SCAN0 predicts that monoclinic Pd<sub>2</sub>Ge<sub>2</sub>SeS (No. 4) (remark: doubtful: it includes the strain energy of another functional's geometry) has an energy of mixing from PdGeS and PdGeSe in the Pca21 structure of 9.311 meV/atom.